Calculated properties

Al3BAs4 (space group Cm)
functional: r2SCAN meta-GGA
Hill-averaged shear modulus G<sub>H</sub>: 53.69 GPa
Hill-averaged Young's modulus: 132.9 GPa
VRH Poisson's ratio: 0.238
empirical-model Hv: 8.107 GPa
polycrystalline longitudinal sound velocity: 6.272 km s⁻¹
S-wave velocity of the polycrystalline material: 3.678 km s⁻¹

Sn6CuAg5 (space group R-3)
functional: PET-MAD-S 1.6 (machine-learned potential)
Hill-averaged shear modulus G<sub>H</sub>: 11.66 GPa
Hill-averaged Young's modulus: 32.97 GPa
maximum zone-centre vibrational frequency of the computational cell: 188.1 cm-1
VRH Poisson's ratio: 0.414
polycrystalline longitudinal sound velocity: 3.134 km s⁻¹
S-wave velocity of the polycrystalline material: 1.201 km s⁻¹

TlAsSe3 (space group P21)
functional: PET-MAD-S 1.6 (machine-learned potential)
Hill-averaged shear modulus G<sub>H</sub>: 5.30 GPa
Hill-averaged Young's modulus: 14.26 GPa
VRH Poisson's ratio: 0.344
polycrystalline longitudinal sound velocity: 1.987 km s⁻¹
S-wave velocity of the polycrystalline material: 0.968 km s⁻¹
Debye temperature (elastic): 103.9 K

HfZrTaTiO<sub>8</sub> (space group P2, no. 3)
functional: SevenNet-l3i5 (machine-learned potential)
Hill-averaged shear modulus G<sub>H</sub>: 38.79 GPa
Hill-averaged Young's modulus: 107.6 GPa
maximum zone-centre vibrational frequency of the computational cell: 777.0 cm-1
enthalpy of mixing ΔH<sub>mix</sub> from the C222 end members Hf<sub>2</sub>TaTiO<sub>8</sub> and Zr<sub>2</sub>TaTiO<sub>8</sub>: 0.182 meV/atom
VRH Poisson's ratio: 0.387
polycrystalline longitudinal sound velocity: 5.758 km s⁻¹

NbMoN<sub>2</sub> (space group P-31m, no. 162)
functional: PET-MAD-S 1.6 (machine-learned potential)
Hill-averaged shear modulus G<sub>H</sub>: 182.5 GPa
Hill-averaged Young's modulus: 453.9 GPa
maximum zone-centre vibrational frequency of the computational cell: 560.0 cm-1
enthalpy of mixing ΔH<sub>mix</sub> from the P63/mmc end members MoN and NbN: -25.01 meV/atom
VRH Poisson's ratio: 0.244
polycrystalline longitudinal sound velocity: 7.895 km s⁻¹

ordered Fe<sub>3</sub>Al<sub>0.75</sub>Ga<sub>0.25</sub> (space group Imm2, no. 44)
functional: PET-OMat-S (machine-learned potential)
Hill-averaged shear modulus G<sub>H</sub>: 48.66 GPa
Hill-averaged Young's modulus: 128.6 GPa
maximum zone-centre vibrational frequency of the computational cell: 348.3 cm-1
enthalpy of mixing ΔH<sub>mix</sub> from the P63/mmc end members Fe<sub>3</sub>Ga and Fe<sub>3</sub>Al: 1.234 meV/atom
VRH Poisson's ratio: 0.321
polycrystalline longitudinal sound velocity: 5.130 km s⁻¹

Nb<sub>2</sub>V<sub>3</sub>Ru (space group Cmmm, no. 65)
functional: PET-OMAD-S (machine-learned potential)
Hill-averaged shear modulus G<sub>H</sub>: 56.48 GPa
Hill-averaged Young's modulus: 153.8 GPa
maximum zone-centre vibrational frequency of the computational cell: 285.8 cm-1
enthalpy of mixing ΔH<sub>mix</sub> from the Cmmm end members Nb<sub>5</sub>Ru and V<sub>5</sub>Ru: 53.19 meV/atom
VRH Poisson's ratio: 0.362
polycrystalline longitudinal sound velocity: 5.566 km s⁻¹

CaY<sub>2</sub>Te<sub>3</sub> (space group Immm, no. 71)
functional: PET-MAD-S 1.6 (machine-learned potential)
Hill-averaged shear modulus G<sub>H</sub>: 19.87 GPa
Hill-averaged Young's modulus: 52.70 GPa
VRH Poisson's ratio: 0.326
polycrystalline longitudinal sound velocity: 3.744 km s⁻¹
S-wave velocity of the polycrystalline material: 1.901 km s⁻¹
Debye temperature (elastic): 203.6 K